First-principles data

Crystal	Symmetry	Case	Theory	Remark	Result
VZn3Ga3	R-3m, #166	Ni_Zn defect, 1 in 12	AM05	-	density of states within about 0.4 eV of the Fermi energy 0.283 states/eV per atom
Ta7In	Cmmm, #65	-	r2SCAN	-	density of states within about 0.4 eV of the Fermi energy 0.800 states/eV per atom
SrMg2In6	Immm, #71	V_In^{0} defect (5-fold site), 36-atom cell	HSE06	doubtful: a label or description may not fit the structure that was computed	density of states within about 0.4 eV of the Fermi energy 0.332 states/eV per atom
MgSc4Ir2Cu	R-3m, #166	Ir_Sc^{0} defect (next to 1 Cu, 4 Ir, 3 Mg and 6 Sc), 32-atom cell	HISS	-	density of states within about 0.4 eV of the Fermi energy 0.464 states/eV per atom
V6IrNi	Pm-3, #200	Mn_Ni defect, 1 in 4	optPBE-vdW	-	density of states within about 0.4 eV of the Fermi energy 0.962 states/eV per atom
MoW4Al	C2/m	-	PBEsol	-	density of states within about 0.4 eV of the Fermi energy 0.576 states/eV per atom; G_Hill 120.0 GPa; E_Hill 312.7 GPa; maximum zone-centre vibrational frequency of the computational cell 326.2 cm⁻¹; mixing enthalpy with respect to C2/m Mo5Al and C2/m W5Al 20.50 meV per atom; Poisson's ratio (Voigt–Reuss–Hill average) 0.303
HfTi3Mo4C8	P2/m, #10	-	r2SCAN-L	-	density of states within about 0.4 eV of the Fermi energy 0.344 states/eV per atom
NbWIr3Co3	Amm2, #38	Ni_Co defect (site 2 of 2), 1 in 12	HSE12s	-	density of states within about 0.4 eV of the Fermi energy 0.334 states/eV per atom; spin polarisation in the vicinity of the Fermi level 22.88 %; cell spin magnetic moment 19.78 μ_B; maximum site-projected spin moment 2.306 μ_B